First-principles data

compound & space group & functional & result \\
\hline
Ba2 Cl7 Eu1 & #14 & r2SCAN+rVV10 & hole effective mass at 2° from the a* axis 8.1 m_0 \\
Br6 Ga1 U1 & #12 & r2SCAN+rVV10 & effective mass of holes in the [101] direction 0.67 m_0; effective mass of holes in the [10−1] direction 2.2 m_0; hole effective mass along b 15 m_0 \\